Computed values

intermetallic Ta$_{7}$Mo (space group No. 65) | r2SCAN+rVV10 | density of states within about 0.2 eV of the Fermi level: 1.128 states/eV per atom
Mn$_{2}$PtGe (manganese platinum germanide) (space group No. 123) | PBEsol | bulk modulus: 181 GPa
BaLa2SnO6 (space group R3) | PBEsol (remark: without LO-TO splitting) | highest zone-center phonon: 555 cm⁻¹
Al1 As1 Ga3 Sb3 (space group No. 8) | LDA (remark: doubtful: the gap is so narrow that the bands may be crossed or inverted) | calculated band gap: 0.14 eV